DFT results

formula	symmetry	method	E_form [eV per atom]
UPt4In	#216	DFT-PBE	-0.59